{"compound": "gaseous InFBr2⁻", "system": "doublet, anion of: dibromofluoroindium", "method": "ωB97X-D3(BJ)", "E_ZPE [eV]": 0.073}
{"compound": "CH3CCH3 adsorbed on Si-terminated NiSi2(111)", "method": "optB88-vdW//rev-vdW-DF2", "remark": "the same calculation in rev-vdW-DF2 missed its lab check", "reaction energy of formation from gaseous CH4 and gaseous H2 [eV]": 2.31}
{"compound": "Al2O3/cation-terminated In0.5Ga0.5As(001)", "system": "Ga atom (bonded to 1 H at 1.57 Å, 1 O at 1.86 Å and 2 As at 2.48 to 2.59 Å; 0.5 Å into the In0.5Ga0.5As from the interface) in a stack", "method": "PBEsol ΔSCF on HSE06 geometries", "remark": "atoms' shifts narrowly missed their lab check; one small model of the interface; the alloy is an ordered stand-in", "Ga 2p chemical shift from the average binding energy in the bulk-like region of the In0.5Ga0.5As [eV]": -0.41, "initial-state ΔBE(Ga 2p) vs. mean line in the In0.5Ga0.5As interior [eV]": -0.87, "electronic relaxation contribution to the Ga 2p BE shift from the average over interior gallium atoms of the In0.5Ga0.5As [eV]": 0.46}
{"compound": "isolated neutral Cl–Ar diatomic system", "system": "for the lowest-energy unrestricted determinant found", "method": "scalar-relativistic r²SCAN", "total spin squared ⟨S²⟩ at an interatomic distance of 0.15 Å": 3.75, "total spin squared ⟨S²⟩ at an interatomic distance of 0.2 Å": 3.75, "total spin squared ⟨S²⟩ at an interatomic distance of 0.25 Å": 3.75, "total spin squared ⟨S²⟩ at an interatomic distance of 0.3 Å": 3.75, "total spin squared ⟨S²⟩ at an interatomic distance of 0.35 Å": 0.75, "total spin squared ⟨S²⟩ at an interatomic distance of 0.4 Å": 0.75}
{"compound": "clean Si(001)-(2×1)", "system": "reaction SiH2(g) → SiH2* (addition to dangling bonds; the Si atom bridges the two sites) at neighbouring atoms of two dimers in one row (bare Si and bare Si), 2.36 nm² supercell", "method": "r²SCAN+rVV10", "Si-Si distance at the transition state (a bond that the reaction forms, shorter of two) [Å]": 2.35, "Si-Si distance at the transition state (a bond that the reaction forms, longer of two) [Å]": 2.89, "lower bound on ν_imag at the transition state [1/cm]": 201}
{"compound": "CCl4/hydroxylated α-Al2O3(0001), bridging OH density 15.3 nm⁻²", "system": "coverage 0.73 × 10¹⁴ cm⁻², molecular state", "method": "ωB97M-V//r²SCAN+rVV10", "remark": "not checked against measurements", "adsorption energy E_ads (negative = exothermic) [eV]": -0.46}
{"compound": "the second transition state in the aqueous cleavage of the Si-O bond of Si(OSiH3)2F-OSiH3 (a cluster model of SiO2) by two HF", "system": "3 further explicit waters, etchant at 1 mol/L, its parts already together, associative path; at this point: 2 H transfers", "method": "ωB97M-V/SMD//B3LYP-D4", "Wiberg bond index of the Si–O bond to the leaving group": 0.46, "IAO charge on the central Si atom [e]": 1.95, "leaving-oxygen IAO charge [e]": -0.92}
{"compound": "bare (110) face of tungsten", "system": "tricarbonyl(trimethylenemethane)ruthenium adsorbed on a full inhibitor layer of butylphosphonic acid (bound by BuPO3H2 → PC4H10O3* + ½ H2; 5.4 per nm²), surface cell area 1.48 nm²", "method": "r²SCAN+rVV10", "remark": "not checked against measurements", "molecular adsorption energy, E(surface + molecule) − E(surface) − E(molecule) [eV]": -0.48}
{"compound": "gas-phase reaction chd → cyclo[CH2CHCHCHCHCH] + H", "system": "chd: 1,3-cyclohexadiene", "method": "optB88-vdW//PBE0-D3(BJ)", "298 K enthalpy of reaction [kJ mol⁻¹]": 298.7}
{"compound": "gaseous CF3C(O)CCOH", "system": "10 Pa in 100 Pa N2", "method": "unimolecular rate theory on r²SCAN-D4//PBE0-D3(BJ)", "remark": "the same calculation in ωB97M-V missed its lab check on main-group rates; faster routes may be missing", "log₁₀ k_uni,tot (s⁻¹), upper bound for one-step decomposition at T = 100 °C": -15.5, "log₁₀ k_uni,tot (s⁻¹), upper bound for one-step decomposition at T = 200 °C": -8.2, "log₁₀ k_uni,tot (s⁻¹), upper bound for one-step decomposition at T = 300 °C": -3.5, "log₁₀ k_uni,tot (s⁻¹), upper bound for one-step decomposition at T = 400 °C": -0.5, "temperature for an upper-limit total one-step unimolecular decomposition rate of 0.01 s⁻¹ [°C]": 345}
{"compound": "c-BN", "system": "defect pair of a B vacancy and a N vacancy, charge -2, atom: N with 3 B at 1.46 to 1.47 Å, 1.7 Å from the defect", "method": "r²SCAN ΔSCF", "remark": "such values missed their lab check", "ΔEB(N 1s) relative to the perfect crystal [eV]": -3.65, "initial-state contribution to the N 1s core-level shift relative to the perfect crystal [eV]": -3.82, "final-state term of the N 1s CLS (referenced to the defect-free bulk) [eV]": 0.17}
{"compound": "the aqueous oxidation of the Ge-Ge bond of Ge(GeH3)(SiH3)(OH)-GeH3 (a cluster model of SiGe) by H2O2", "system": "3 further explicit waters, etchant at 1 mol/L, multistep oxidation", "method": "ωB97M-V/C-PCM//B3LYP-D4", "remark": "this method missed its lab check; in ωB97M-V/SMD it lies below a neighboring minimum, so is no barrier from that side", "relative Gibbs free energy of TS1 (Ge-O bond forming and 3 H transfers, 25 °C, separated reactants set to zero) [kJ mol⁻¹]": 117.0}
{"compound": "dissociative electron attachment to gas-phase Co(CO)(NO)(N2) forming NO⁻ and Co(CO)(N2)", "method": "ωB97M-V//ωB97X-D3(BJ)", "remark": "not checked against measurements; the double hybrid and the other functionals disagree; spin-contaminated", "thermochemical threshold at 0 K [eV]": 1.34}
{"compound": "polar Pca2₁ phase of ZrO2 with 6.25 cat.% Ba and compensating vacancies on 3.12% of O sites", "system": "(001) film, equibiaxial strain +2%, one SQS realization, cell contents Zr30Ba2O62", "method": "r²SCAN+rVV10", "remark": "not checked against measurements", "cell length a [Å]": 5.422, "lattice parameter b [Å]": 5.157, "unit-cell dimension along the c axis [Å]": 5.088}
{"compound": "single Ru adatom on the Ru_0.75Ga_0.25 surface alloy on Ru(0001) (alloyed in the top layer only)", "method": "RPBE", "remark": "the same calculation in r2SCAN+rVV10 missed its lab check on metal adatoms; functionals disagree on its spin; the added element's arrangement is assumed", "energy change on adsorbing an isolated atom on the surface (negative if bound) [eV]": -4.657}
{"compound": "NiAl", "space_group": "Pm-3m", "system": "Br trapped at a vacancy of Ni, Br coordinated by 8 Al and 6 Ni, vacancy formation energy included, Br from HBr releasing H2, removed Ni referenced to elemental Ni", "method": "DFT (r2SCAN)", "remark": "not checked against measurements", "dissolution energy neglecting zero-point vibrations [eV]": 5.58, "ZPE-corrected solution energy [eV]": 5.57}